Computed values

Compound	System	Theory	Remark	Infrared intensity (per cell, field normal to the surface) [km/mol]
amorphous SiO2 surface carrying 2.1 × 10¹⁴ OSi(CH3)3/cm² and 2.1 × 10¹⁴ OH/cm²	band of the antisymmetric Si-C stretch of CH3 bonded to Si (mixed with the rock of CH3 bonded to Si; 5 modes per cell), 1.5 nm² cell	r2SCAN+rVV10	not checked against measurements; one small patch, and a learned potential made the glass; less sure, as it couples to atoms that were held	3.8